Computed values

[HSE] CuFeBr2I2 [P1], +2% biaxial strain in the (010) plane: longest Br–neighbour distance in the first coordination sphere = 2.507 Å, strain along the (010) plane normal = -0.920 %